Simulation summary

| formula | space group | system | functional | result |
|---|---|---|---|---|
| HfOTi2 | Cmmm | (100) facet, 4.6 Å thick film | SCAN+rVV10 | density of states within about 0.2 eV of the Fermi level 0.950 states/eV per atom |
| Mg2Pt9Zr | P4/mmm | neutral magnesium vacancy, simulation box of 24 atoms | r²SCAN | mean outward shift of the defect site's first shell of neighbours -0.038 Å; largest shift of a host atom 0.076 Å |